First-principles data

When orthorhombic VP₂O₇(100) surface [Fdd2] (O termination above P) is calculated with r2SCAN+U, the moment within spheres of topmost atoms (V) is 0.72 μB. We ran r²SCAN on the (010) face of orthorhombic AuV₂S₄ (gold vanadium sulfide) [Imm2] (a half-occupied layer of Au termination above 2 S) and found that its moment within spheres of topmost atoms (V) is 0.82 μB.